Simulation summary

Crystal, Symmetry, Method, Remark, ΔH_mix relative to WMoSe₄ (P6̄m2) and WMoS₄ (P6̄m2) [meV/atom]
WMoSe2S2, P3m1, rev-vdW-DF2, doubtful: it includes the strain energy of another functional's geometry, 5.716